First-principles data

Compound	Space group	System	Method	Remark	Result
GeSiO4	P-421m	(001) surface, 5.6 Å film	PBEsol	-	calculated minimum direct energy gap 3.181 eV
Au9Ga2Bi	P6/mmm, #191	point defect Zn_Ga, 1 in 6	vdW-DF3-opt2	doubtful: it includes the strain energy of another functional's geometry	energy of substitution -0.04 eV
Zr10Ga6C	P-31m, #162	neutral point defect V_Zr (site 2 of 3), 34-atom cell, from the pure elements	r2SCAN	-	defect formation enthalpy ΔHf 2.59 eV
NbVB(100) surface	I4/mmm, #139	8.2 Å film	r2SCAN	-	surface energy σ 3.39 J/m2
Ge5Si11	P3m1	neutral Ge vacancy (site 2 of 5), 64-atom cell	r2SCAN	-	calculated E_gap (HOMO-LUMO) 0.000 eV
ZrCuAl(10-10) surface	P-62m, #189	22.7 Å film	r2SCAN	-	surface energy σ 2.18 J/m2
Ba3CaRu4O12	Amm2	-	SevenNet-0 (machine-learned potential)	-	formation energy per atom -1.75 eV atom⁻¹
Sc6Te3SeS2	C2/m, #12	point defect Cl_S, 25% Cl	LDA	-	electronic DOS in a window of about ±0.4 eV centered on the Fermi energy 0.488 states/eV per atom